Simulation summary

Within DFT-r2SCAN, tetragonal TaRhRu2 in I-4m2 is found to have an E_f of -0.29 eV atom⁻¹.